DFT results

compound; space group; system; theory; remark; formation energy from the elements [eV atom⁻¹]
triclinic AsNbO4; No. 2; 2D slab, 1 layer; r2SCAN+D3(BJ); -; -2.1
cubic LiNbOsSn; No. 216; -; vdW-DF3-opt1; doubtful: it includes the strain energy of another functional's geometry; -0.3
monoclinic Nb2WSi3Ge3; No. 5; -; r2SCAN; -; -0.3
trigonal Y2ZrN3; No. 164; -; PET-OMat-S (machine-learned potential); -; -1.8
monoclinic Mn4FeNi5; No. 10; -; MACE-MPA-0 (machine-learned potential); -; 0.0
orthorhombic In2Ag2Au2BiSb; No. 38; -; optB88-vdW; doubtful: it includes the strain energy of another functional's geometry; 0.0
monoclinic MnCoPdAu6; No. 8; -; MACE-MPA-0 (machine-learned potential); -; 0.0
monoclinic CaSn2Br6; No. 12; 2D slab, 1 layer; HSE06; doubtful: it includes the strain energy of another functional's geometry; -1.3
orthorhombic Ti6CrMn5; No. 65; -; PBEsol; -; -0.2
cubic Ti6TlSnC2; No. 225; -; RPA@r2SCAN; -; -0.6
tetragonal Rb4GaI5; No. 79; -; SevenNet-0+D3(BJ) (machine-learned potential); -; -1.5
trigonal Na2Nb2Se3S; No. 156; -; HSE06; doubtful: it includes the strain energy of another functional's geometry; -1.2
tetragonal Ba2Pb2HfZr3O12; No. 115; -; LDA; doubtful: it includes the strain energy of another functional's geometry; -3.2
rhombohedral TiAl2Cu2; No. 166; -; GAM; doubtful: it includes the strain energy of another functional's geometry; -0.1
rhombohedral Pb2Sn2SeTe3; No. 160; -; r2SCAN; -; -0.4
hexagonal Zr2Co3Al; No. 194; -; HSE06; doubtful: it includes the strain energy of another functional's geometry; -0.1
orthorhombic Y6Au5Sn; No. 65; -; LDA; doubtful: it includes the strain energy of another functional's geometry; -0.9
rhombohedral Mn2AuC; No. 166; -; BEEF-vdW; doubtful: it includes the strain energy of another functional's geometry; 0.0
RbVN2; I-42d; -; HSE06; -; -0.8
Ti5In4Ga; P4/mmm; -; HSE06; doubtful: it includes the strain energy of another functional's geometry; -0.3
triclinic CrAu8Ag2; No. 2; -; r2SCAN; not the ground state; -0.1
monoclinic ordered Ag4Al0.5Ga2.5; No. 6; -; HSE06; -; 0.0
tetragonal AuAgIn4; No. 123; -; PBEsol; -; -0.1
DySBr; Pmmn; sheet, 1 layer; MACE-MPA-0 (machine-learned potential); doubtful: it includes the strain energy of another functional's geometry; -2.1